formula	space group	case	functional	remark	result
MoGeSi	I4mm	(110) surface, 7.0 Å film	DFT (PBE)	-	mean nearest-neighbour distance 2.575 Å; film thickness t from the outermost nuclear positions 4.932 Å; min. internuclear distance 2.519 Å
Sn2PtS2Se4	Cm	sheet, 1 layer	PET-OMAD-S+D3(BJ) (machine-learned potential)	-	ΔHf -0.3 eV atom⁻¹
Al1 As2 B1	R3m, no. 160	-	DFT (PBE)	-	cell parameter a 3.720 Å; c-axis length 18.73 Å; density ρ 4.162 g cm⁻³; mean nearest-neighbour distance 2.200 Å; min. internuclear distance 2.090 Å
TiAl (titanium aluminide)	C2/m, no. 12	-	PET-OMat-S (machine-learned potential)	-	cell volume per atom 16 A^3/atom
1T-hafnium disulphide	P-3m1, no. 164	two-dimensional (2D) nanosheet, 2-layer-thick film	DFT-LDA	-	ionisation energy 6.4 eV
Al1 Ga3 O8 Zn2	R-3m, no. 166	-	PBEsol+D3(BJ)	doubtful: it includes the strain energy of another functional's geometry	ΔHf -2.1 eV atom⁻¹
InGaP2	R-3m	(11-20) surface, 3.8 Å film	DFT (PBE)	-	specific surface energy 0.4 J/m2
ZrGeO4 (zirconium germanate)	Cmmm, no. 65	(010)-oriented surface, thickness t = 13.4 Å	DFT (PBEsol)	-	computed Eg (direct) 1.260 eV
Ga3 Rb1	F222, no. 22	Si(Ga) defect (4-fold site), 1/18 substitution	PBE+D3	doubtful: it includes the strain energy of another functional's geometry	energy of substitution 0.8 eV
Br2 I2 Pb1 Sn1	-	two-dimensional (2D) nanosheet	PET-OMat-S (machine-learned potential)	-	mixing energy relative to isostructural PbSnBr4 and PbSnI4 sheets 4.210 meV atom⁻¹
BSb (boron antimonide)	-	two-dimensional (2D) nanosheet	DFT (PBE)	-	cell parameter a 3.738 Å; thickness between the outermost atoms 0.000 Å
BiSb3S3Te3	Cm	-	HSE06@PBE	-	computed VBM–CBM gap 0.5 eV